DFT results

* monoclinic In$_{3}$B$_{2}$As$_{4}$Sb in Cm, no. 8: PBEsol cell volume per atom 22.5 Å3/atom
* orthorhombic NbGe in Immm, no. 71, +1.5% uniaxial strain along [100]: r2SCAN cell volume per atom 17.8 Å3/atom
* monoclinic ordered AgCdIn$_{0.5}$Ga$_{0.5}$ in Pm, no. 6, +2.4% biaxial strain in the (001) plane: PET-OMAD-S (machine-learned potential) cell volume per atom 19.8 Å3/atom
* monoclinic ordered As$_{2}$S$_{1.5}$Te$_{1.5}$ in Cm, no. 8: r²SCAN+rVV10 cell volume per atom 25.3 Å3/atom
* InGa3Sb2As2 in P3m1, +2.4% uniaxial strain along [1-100]: PBEsol cell volume per atom 27.4 Å3/atom
* orthorhombic Ni$_{5}$Co$_{4}$Fe$_{3}$ in Pmm2, no. 25, +1% biaxial strain in the (001) plane: PBEsol cell volume per atom 10.6 Å3/atom
* monoclinic WNb$_{12}$O$_{33}$, -1% biaxial strain in the (100) plane: SevenNet-0 (machine-learned potential) cell volume per atom 14.4 Å3/atom
* orthorhombic Ni$_{3}$CoV$_{4}$Si$_{4}$ in Pmm2, no. 25, at 4 GPa: r2SCAN cell volume per atom 13.1 Å3/atom
* monoclinic VHf$_{3}$N in C2/m, no. 12: r2SCAN cell volume per atom 17.0 Å3/atom
* PtCu2Al4 in C2/m: EAM (force field) (remark: doubtful: it relaxed to a cell whose proportions differ from the given one's by over 8%) cell volume per atom 14.7 Å3/atom
* CePtSi in I41md, at 3 GPa: r2SCAN cell volume per atom 20.3 Å3/atom
* triclinic C$_{10}$H$_{16}$N$_{2}$Se$_{2}$ in P$\bar{1}$, no. 2, at 1 GPa: HSE06+D3 cell volume per atom 9.7 Å3/atom